First-principles data

* perovskite SrZrO₃:Zn (1 Zn_Sr per 8 f.u.), zero-stress geometry, space group Pm, pseudocubic axes labelled so that a ≤ b ≤ c: r²SCAN+rVV10 (remark: not checked against measurements; includes local shifts around the defects) mean polar displacement Δ_Zr along a 0.026 Å, mean polar off-centring of zirconium along the b axis 0.000 Å, average polar displacement of Zr along c 0.060 Å